Cl⁻ + WF4Cl⁺ ion-pair channel of gas-phase WF4Cl2 under electron impact
functional: B2GP-PLYP-D3(BJ)//ωB97X-D3(BJ)
remark: not checked against measurements
thermochemical threshold energy at 0 K: 8.26 eV

diamond cubic Si [Fd-3m, no. 227], aluminum at a substitutional site complexed with indium at a substitutional site, in its lowest form at each charge
functional: DD-r2SCAN
lowest principal value of the elastic dipole (positive if it expands the crystal) (charge -1, Fermi level at the valence band top): 4.8 eV
middle principal value of the elastic dipole (positive if it expands the crystal) (charge -1, Fermi level at the valence band top): 12.9 eV
highest principal value of the elastic dipole (positive if it expands the crystal) (charge -1, Fermi level at the valence band top): 12.9 eV

Mo [Im-3m, no. 229], free-standing (100) nanofilm (thickness 0.63 nm), 4 atomic layers, with 10.1 N atoms/nm² adsorbed in an ordered layer on the top face, 300 K, current along [001]
functional: r2SCAN
remark: not checked against measurements; magnetic here, unlike the bulk, perhaps spuriously; functionals differ widely on its moments
ballistic conductance per width: 8.20 G₀/nm
ballistic conductance per cross-sectional area: 1.01 ×10¹⁵ S/m²
ratio to the bulk's ballistic conductance per area: 0.818
ratio to the bulk's conductivity (at the same constant relaxation time): 0.468
share of the ballistic conductance in the majority spin channel: 52 %
ratio to the clean film's ballistic conductance (along the same crystal direction): 0.834

HfSi [Pnma, no. 62], (110) face, outer planes as cut: Si/Si/Hf/Hf at depths of 0.0/0.3/0.7/1.2 Å, axes: 6.9 × 3.8 × 5.2 Å
functional: RPBE//rev-vdW-DF2
remark: not checked against measurements
work function: 4.71 eV